Within PBE, orthorhombic ordered In₀.₅Ga₀.₂₅Al₀.₂₅Sb (space group Pmm2) is found to have a volume per atom of 33.5 Å³ per atom. An atomically thin sheet of BN was studied in PBEsol, where its electron affinity equals 1.24 eV. Within PBE+D3(BJ), a neutral In vacancy in InGaSe2 (space group R3m) (28-atom cell, from the pure elements) is found to have an E_form of 2.98 eV. Within r2SCAN, a (001) slab of monoclinic ZnWO₄ (space group P2/c) (10.0 Å thick film) is found to have an IP of 8.10 eV. A neutral Ba vacancy (site 2 of 2) in Ba3CaRu2O9 (space group P-3m1) (30-atom cell, from the pure elements) was studied in MACE-MPA-0 (machine-learned potential), where its E_form equals 6.74 eV. Within LDA, a (110) slab of B2 FeRh (space group Pm-3m) (6.3 Å thick film) (remark: doubtful: it includes the strain energy of another functional's geometry) is found to have a surface energy σ of 2.44 J/m². The (100) surface of NbWSi4 (space group C2/m) (16.0 Å film) was studied in PBE, where its theoretical band gap equals 0.00 eV. rhombohedral Ba₄SrAl₉ (space group R3m) was studied in PBE, where its N(E) within ~0.4 eV of EF equals 0.495 states/eV per atom and its formation energy referenced to the R-3m phases of Sr₅Al₉ and Ba₅Al₉ equals -3.627 meV/atom. The (10-10) surface of Mg2CdO3 (space group P-3m1) (10.8 Å film) was studied in PBE0, where its IP equals 4.52 eV. A C-for-N substitution (C_N) in trigonal TiMoN₂ (space group P-3m1) (1 of 18 replaced) was studied in vdW-DF-C09 (remark: doubtful: it includes the strain energy of another functional's geometry), where its substitution energy equals 2.58 eV. Within PBE, a (100) slab of orthorhombic KO₃Cl (space group Pnma) (13.8 Å thick film) is found to have an electron affinity of 1.17 eV. Within PBE, the (001) surface of Pd2Ni3 (space group Immm) (13.5 Å film) is found to have a net magnetization of 0.57 μ_B/atom. c-TiS₂ was studied in PBE, where its E_form equals -1.27 eV/atom. In experiments on TiS2 (α, P-3m1), the formation enthalpy is -97.3 kcal/mol (298 K). A neutral vacancy on the Nb sublattice (V_Nb) in C15 NbCr₂ (space group Fd-3m) (24-atom simulation cell, Cr-rich chemical potentials) was studied in PET-OMat-S (machine-learned potential), where its E_form equals 3.97 eV. A neutral vacancy on the Li sublattice (V_Li) in tetragonal LiFeAs (space group P4/nmm) (24 atoms/cell) was studied in SCAN, where its N(E) within ~0.4 eV of EF equals 0.603 states/eV per atom, its spin polarisation near the Fermi level equals 11.18 %, its M_tot per cell equals 14.91 μB and its maximum spin magnetic moment on a single atom equals 2.017 μB. Within AM05+U, orthorhombic ordered Hf₀.₅Ti₀.₅MoO₄ (space group Pmmm) is found to have a net magnetization of 0.33 μ_B/atom. Within WC, a (11-20) slab of rhombohedral BaPbH₆ (space group R-3m) (3.6 Å thick film) is found to have an IP of 4.39 eV. Within rVV10, an atomically thin sheet of orthorhombic InCr₃O₄Cl₄ (space group Pmm2) (thickness of 2 layers) is found to have a maximum spin magnetic moment on a single atom of 2.421 μB. Sc2AlInO6 (space group R3) was studied in PBEsol, where its bulk elastic modulus equals 190 GPa. Within MACE-MPA-0 (machine-learned potential), a neutral vacancy on the O sublattice (V_O) (site 1 of 2) in monoclinic PdCu₂O₄ (space group C2/c) (28-atom supercell, referenced to the pure elements) is found to have an E_form of 0.67 eV. Within PBEsol, a (010) slab of orthorhombic CoNiGeSi (space group Pmn2₁) (5.3 Å thick film) is found to have a theoretical band gap of 0.00 eV. A neutral vacancy on the Ti sublattice (V_Ti) in trigonal TiSSe (space group P3m1) (27-atom supercell, referenced to the pure elements) was studied in MACE-MPA-0 (machine-learned potential) (remark: doubtful: it includes the strain energy of another functional's geometry), where its E_form equals 5.70 eV. hexagonal MoPtTe₄ (space group P-6m2) was studied in rVV10, where its N(E) within ~0.4 eV of EF equals 0.490 states/eV per atom. A Se-for-I substitution (Se_I) in hexagonal BiTeI (space group P6₃mc) (1 of 8 replaced) was studied in r2SCAN+D3(BJ) (remark: doubtful: the moment doesn't fit the electron count, so bands are partly filled on this k-mesh), where its theoretical maximum bandgap in the neighbourhood of the Fermi energy equals 1.359 eV and its theoretical electronic gap between occupied and empty levels equals 0.000 eV. When undoped BiTeI (P3m1) is measured, the optical gap is 0.39 eV (295 K, absorption).